First-principles data

hexagonal WO3 (P6/mmm), +4.5% shear strain between [11-20] and [1-100] by PBE (remark: doubtful) => hole mass (harmonic mean over directions) 1.952 m_e
cubic cesium indium bismuth fluoride (Cs₂InBiF₆) (Fm3̄m, #225) by PBEsol => hole mass (harmonic mean over directions) 0.297 m_e
SnGe3O8 (Immm), +1.6% uniaxial strain along [010], other dimensions held by PBEsol => hole mass (harmonic mean over directions) 1.332 m_e, energy relative to the unstrained cell 3.090 meV/atom, uniaxial stress, positive in tension 6.559 GPa
21R-silicon carbide, uniaxial [0001] strain of +0.75% by PBEsol => hole mass (harmonic mean over directions) 0.706 m_e, energy relative to the unstrained cell 0.945 meV/atom, uniaxial stress, positive in tension 3.960 GPa; vs expt.: unstrained SiC (6H, P63mc): hole mass = 1 m_e (single overall value)